{"compound": "BeAl2SiN4", "space_group": "I-4, #82", "method": "diffusion Monte Carlo on cohesion (with LDA's fixed nodes)", "cohesive energy by diffusion Monte Carlo [eV per atom]": 5.83}